1. Fe32AsSe8S23 in Cmm2, no. 35, (001) facet: r²SCAN E_surf 0.05 J/m2
2. TaNF2 in Imma, no. 74: r²SCAN+rVV10 theoretical minimum vertical gap between the valence and conduction bands 1.50 eV
3. YSn2S3Cl in Cm: r²SCAN+rVV10 theoretical density 4.07 g/cm^3, E_coh 4.34 eV per atom
4. nickel scandium oxide NiSc2O4 in P-1, no. 2: r²SCAN+U V/N 11.0 Å3/atom
5. intermetallic Ti2MoMn in Fm-3m, no. 225: r²SCAN theoretical density 6.61 g/cm^3, formation energy with respect to competing phases 4 meV per atom, E_coh 4.67 eV per atom, total density of states (TDOS) at E_F 0.88 per eV per atom
6. intermetallic Hf4Ir3Cu in Pm, no. 6: r²SCAN E_f -0.83 eV per atom
7. calcium cobalt rhodium boride Ca2CoRh4B4 in Fmmm, no. 69: r²SCAN V/N 12.9 Å3/atom
8. Sr2BiFeO6 in P21/c, gap: HSE06, wavelength: 589, thickness: 500: an independent-particle absorption spectrum (r²SCAN+U, shifted to HSE06's gap) theoretical absorption onset relative to the band gap 0.52 eV, 589 nm refractive index 2.52, birefringence at 589 nm 0.112